Calculated properties

Calculations on Mn2PBr [P3m1] (constrained to the Mn2PI lattice) with rev-vdW-DF2 (remark: doubtful) yield a density of states within about 0.2 eV of the Fermi energy of 0.421 states/eV per atom and a DOS spin polarization near E_F of -39.11 %. With PBEsol, we obtain for NbRu2Al [P4/mmm] a density of states within about 0.2 eV of the Fermi energy of 0.308 states/eV per atom. Calculations on CoCuInAl [P4mm] with LDA yield a density of states within about 0.2 eV of the Fermi energy of 0.511 states/eV per atom, a Fermi velocity averaged over the Fermi surface of 4.341 10⁵ m/s, a DOS spin polarization near E_F of -5.14 % and a highest spin magnetic moment among all atomic sites of 0.348 μB. Calculations on ZrTaWN3 [P3m1] (at 20 GPa) with rVV10 yield a density of states within about 0.2 eV of the Fermi energy of 0.416 states/eV per atom.